Calculated properties

formula & symmetry & system & method & remark & result \\
\hline
triclinic Tl$_4$CdNb$_2$O$_8$ & P$\bar{1}$ & - & r2SCAN with independent particles and HSE06's gap, where absorption reaches 1 per μm & - & absorption onset (α = 1 μm⁻¹) 3.55 eV \\
KHI2 & P21/c & gap: HSE06, wavelength: 589, thickness: 500 & r2SCAN with independent particles and HSE06's gap, where absorption reaches 1 per μm & - & absorption onset (α = 1 μm⁻¹) 4.78 eV \\
tetragonal DyHS & P4/nmm & - & r2SCAN+rVV10 with independent particles and HSE06's gap, where absorption reaches 1 per μm & 1.25 eV above the gap & absorption onset (α = 1 μm⁻¹) 2.06 eV \\
trigonal Cu$_2$Ge$_2$HI$_3$ & P3m1 & - & r2SCAN with independent particles and HSE06's gap, where absorption reaches 1 per μm & - & absorption onset (α = 1 μm⁻¹) 0.98 eV \\
orthorhombic LaMoO$_3$ & Pnma & - & r2SCAN+U with independent particles and r2SCAN+U's gap, where absorption reaches 1 per μm & 0.31 eV above the gap & absorption onset (α = 1 μm⁻¹) 3.30 eV \\
rhombohedral MoTe$_2$ & R3m & gap: HSE06, wavelength: 2000, thickness: 500 & r2SCAN with independent particles and HSE06's gap, where absorption reaches 1 per μm & by direct transitions alone, 0.74 eV above the indirect gap & absorption onset (α = 1 μm⁻¹) 1.66 eV \\
AlSbO4 & I41md & - & r2SCAN with independent particles and G0W0's gap, where absorption reaches 1 per μm & 0.73 eV above the gap & absorption onset (α = 1 μm⁻¹) 5.22 eV \\
orthorhombic FeO & Ama2 & gap: HSE06, wavelength: 633, thickness: 200 & r2SCAN+U with independent particles and HSE06's gap, where absorption reaches 1 per μm & 1.60 eV above the gap & absorption onset (α = 1 μm⁻¹) 2.94 eV \\
monoclinic Zn$_3$Ti$_4$Mo$_3$O$_{20}$ & P2/c & gap: own, wavelength: 589, thickness: 500 & r2SCAN with independent particles and r2SCANh's gap, where absorption reaches 1 per μm & - & absorption onset (α = 1 μm⁻¹) 3.73 eV \\
In6Ga4Te25 & I-4 & - & an independent-particle absorption spectrum (r2SCAN+rVV10, shifted to HSE06's gap) & - & absorption onset (α = 1 μm⁻¹) 1.58 eV; static birefringence Δn (IPA) 0.732; difference in optical absorption threshold between polarizations 0.36 eV; static refractive index in the independent-particle approximation 3.60; ion-clamped dielectric constant within the independent-particle approximation (IPA) 12.99; maximum theoretical power conversion efficiency (PCE) of a solar absorber layer 50 nm thick 18.1 % \\
monoclinic Ge$_2$SeS & P2$_1$/m & - & r2SCAN+D4 with independent particles and HSE06's gap, where absorption reaches 1 per μm & by direct transitions alone, 0.25 eV above the indirect gap & absorption onset (α = 1 μm⁻¹) 1.78 eV \\
trigonal NaMgGeTe$_3$ & P$\bar{3}$1m & gap: HSE06, wavelength: 248, thickness: 500 & r2SCAN with independent particles and HSE06's gap, where absorption reaches 1 per μm & by direct transitions alone, 0.31 eV above the indirect gap & absorption onset (α = 1 μm⁻¹) 2.31 eV \\
CuO & P21/c & - & r2SCAN+U with independent particles and r2SCAN+U's gap, where absorption reaches 1 per μm & by direct transitions alone, 0.18 eV above the indirect gap & absorption onset (α = 1 μm⁻¹) 1.69 eV \\
tetragonal ThSiO$_4$ & I4$_1$/a & gap: HSE06, wavelength: 589, thickness: 500 & r2SCAN with independent particles and HSE06's gap, where absorption reaches 1 per μm & by direct transitions alone, 0.10 eV above the indirect gap & absorption onset (α = 1 μm⁻¹) 6.86 eV \\
orthorhombic Ra$_2$CuO$_3$ & Immm & - & r2SCAN+U with independent particles and r2SCAN+U's gap, where absorption reaches 1 per μm & by direct transitions alone, 0.13 eV above the indirect gap & absorption onset (α = 1 μm⁻¹) 1.42 eV \\
monoclinic LiGa$_2$AlTe$_3$ & P2/c & - & r2SCAN+rVV10 with independent particles and HSE06's gap, where absorption reaches 1 per μm & 0.53 eV above the gap & absorption onset (α = 1 μm⁻¹) 1.26 eV \\
SrCa(O2)2 & C2/m & gap: HSE06, wavelength: 589, thickness: 500 & r2SCAN with independent particles and HSE06's gap, where absorption reaches 1 per μm & - & absorption onset (α = 1 μm⁻¹) 5.05 eV \\
monoclinic BiCrO$_3$ & - & gap: HSE06, wavelength: 193, thickness: 500 & r2SCAN+U with independent particles and HSE06's gap, where absorption reaches 1 per μm & by direct transitions alone, 0.59 eV above the indirect gap & absorption onset (α = 1 μm⁻¹) 3.50 eV \\
GeSb4Te6I2 & C2221 & - & an independent-particle absorption spectrum (r2SCAN, shifted to HSE06's gap) & by direct transitions alone, 0.14 eV above the indirect gap & absorption onset (α = 1 μm⁻¹) 0.70 eV \\
Hf3O3N2 & R-3m & - & r2SCAN with independent particles and G0W0's gap, where absorption reaches 1 per μm & by direct transitions alone, 0.31 eV above the indirect gap & absorption onset (α = 1 μm⁻¹) 4.36 eV \\
monoclinic K$_2$CuHgSiAs$_3$ & Pm & - & r2SCAN with independent particles and HSE06's gap, where absorption reaches 1 per μm & - & absorption onset (α = 1 μm⁻¹) 1.01 eV \\
orthorhombic VO & Pmmn & gap: own, wavelength: 589, thickness: 500 & r2SCAN+U with independent particles and r2SCAN+U's gap, where absorption reaches 1 per μm & by direct transitions alone, 0.58 eV above the indirect gap & absorption onset (α = 1 μm⁻¹) 2.86 eV \\
Cs2HgCdF6 & Fm-3m & gap: HSE06, wavelength: 589, thickness: 500 & r2SCAN with independent particles and HSE06's gap, where absorption reaches 1 per μm & 1.73 eV above the gap & absorption onset (α = 1 μm⁻¹) 5.44 eV \\
rhombohedral Li$_2$Nb$_4$O$_{11}$ & R3c & gap: HSE06, wavelength: 589, thickness: 500 & r2SCAN with independent particles and HSE06's gap, where absorption reaches 1 per μm & by direct transitions alone, 0.24 eV above the indirect gap & absorption onset (α = 1 μm⁻¹) 4.56 eV \\
monoclinic BaC$_2$O$_5$ & Pc & gap: HSE06, wavelength: 266, thickness: 500 & r2SCAN with independent particles and HSE06's gap, where absorption reaches 1 per μm & by direct transitions alone, 0.16 eV above the indirect gap & absorption onset (α = 1 μm⁻¹) 7.33 eV \\
Ge5As4P25 & P-1 & gap: HSE06, wavelength: 589, thickness: 500 & r2SCAN+rVV10 with independent particles and HSE06's gap, where absorption reaches 1 per μm & - & absorption onset (α = 1 μm⁻¹) 0.90 eV \\
monoclinic Ge$_5$S$_6$ & C2/m & - & r2SCAN+D4 with independent particles and HSE06's gap, where absorption reaches 1 per μm & by direct transitions alone, 0.09 eV above the indirect gap & absorption onset (α = 1 μm⁻¹) 1.47 eV \\
MnNb2O6 & P42/mnm & gap: HSE06, wavelength: 193, thickness: 500 & r2SCAN+U with independent particles and HSE06's gap, where absorption reaches 1 per μm & - & absorption onset (α = 1 μm⁻¹) 2.64 eV \\
cubic Ba$_2$CuTaO$_6$ & Fm$\bar{3}$m & - & r2SCAN+U with independent particles and r2SCAN+U's gap, where absorption reaches 1 per μm & by direct transitions alone, 0.14 eV above the indirect gap & absorption onset (α = 1 μm⁻¹) 1.04 eV \\
tetragonal GeSe$_2$ & P4$_2$/nmc & - & r2SCAN with independent particles and HSE06's gap, where absorption reaches 1 per μm & by direct transitions alone, 0.20 eV above the indirect gap & absorption onset (α = 1 μm⁻¹) 1.28 eV \\
brookite TiO2 & Pbca & gap: HSE06, wavelength: 589, thickness: 500 & r2SCAN with independent particles and HSE06's gap, where absorption reaches 1 per μm & - & absorption onset (α = 1 μm⁻¹) 4.09 eV \\
WS2 & P-62c & - & r2SCAN with independent particles and HSE06's gap, where absorption reaches 1 per μm & by direct transitions alone, 0.91 eV above the indirect gap & absorption onset (α = 1 μm⁻¹) 2.55 eV \\